Simulation summary

- boron nitride (BN) (P63/mmc), layered hexagonal structure, in shear on (10-10) along [-12-10], other stresses relaxed: r²SCAN+rVV10 gap between the layers (at 0% shear strain) 3.263 Å, gap between the layers (at 1.4% shear strain) 3.263 Å